Computed values

## hexagonal RuB (space group P63/mmc)
r2SCAN meta-GGA results
real part of the dielectric function at 633 nm: 17
imaginary part of the relative permittivity at 633 nm: 9.8

## cubic Fe2In2O7 (space group Fd-3m)
r2SCAN+U results
real part of the dielectric function at 633 nm: 4.7
imaginary part of the relative permittivity at 633 nm: 4.3